* vacuum-separated Hf0.5Zr0.5O2 (101) slab containing 4 cation planes and constructed from the non-centrosymmetric orthorhombic structure (space group Pca2_1), polar along c, Hf and Zr ordered in alternate layers, positive face with 3 adsorbed H2O minus 1 H⁺, negative face with 3 adsorbed H2O plus 1 H⁺, all per 37 Å²: r²SCAN+rVV10 (remark: not checked against measurements) surface stress component parallel to the 5.04 Å lattice vector (positive = tensile) -0.17 N/m, transverse surface stress (90° to the 5.04 Å cell axis, tensile > 0) 0.11 N/m, shear surface stress along the 5.04 Å cell edge (absolute value) 0.70 N/m
* vacuum-separated HfO2 (110) slab containing 8 cation planes and constructed from the non-centrosymmetric orthorhombic structure (space group Pca2_1), [001] polar axis, added O coverage of 1 per 36 Å² on each face, bound as peroxide: r²SCAN+rVV10 (remark: not checked against measurements) surface stress component parallel to the 5.04 Å lattice vector (positive = tensile) -3.14 N/m, transverse surface stress (90° to the 5.04 Å cell axis, tensile > 0) 2.78 N/m, shear surface stress along the 5.04 Å cell edge (absolute value) 1.09 N/m